When tetragonal GaSnTaO6 in P42nm is calculated with DFT-LDA, the V/N is 11.0 Å^3/atom.